Calculated properties

Calculations on monoclinic MgZn₂O₃ (C2) (ordering with C2 symmetry, 50% of pairs unlike) with MACE-MPA-0 (machine-learned potential) yield a formation energy of -1.97 eV/atom.
With rev-vdW-DF2, we obtain for hexagonal NbWS₄ (P-6m2) a lattice constant a of 3.244 Å, a lattice parameter c of 12.22 Å, a crystal density of 6.035 g/cc and an average nearest-neighbor distance ⟨dNN⟩ of 2.445 Å.
Calculations on monoclinic Ta₃VO₁₀ (Pm) ((001) plane strained biaxially by -1.6%) with DFT (PBEsol) yield a volume per atom of 13.1 Å^3/atom.
Calculations on orthorhombic MgHg₂Zn₂S₅ (Imm2) with DFT-LDA yield a computed Eg (direct) of 0.868 eV.
With DFT (PBE), we obtain for Cs2AgGaCl6 (P-3m1) (+1.6% uniaxial strain along [0001]) (remark: without LO-TO splitting) a highest phonon wavenumber at q = 0 (without LO–TO splitting) of 252 1/cm.
With SevenNet-l3i5 (machine-learned potential), we obtain for Ta2WNbP4 (P3m1) a G_VRH of 115.0 GPa, an E_Hill of 295.6 GPa, an elastic stiffness constant C11 of 308.0 GPa, an elastic stiffness constant C12 of 138.8 GPa, an elastic stiffness constant C13 of 190.8 GPa and an elastic stiffness constant C33 of 482.7 GPa.
Calculations on orthorhombic Ta₂Nb₄AsP₅ (Imm2) (+2% axial strain in the [001] direction) with DFT (PBEsol) yield an energy relative to the unstrained structure of 3.564 meV/atom and a uniaxial tensile stress (negative in compression) of 3.704 GPa.
With r2SCAN meta-GGA, we obtain for monoclinic RbAu₃S₂ (C2/m) (-2.25% axial strain in the [010] direction) a uniaxial tensile stress (negative in compression) of -3.689 GPa.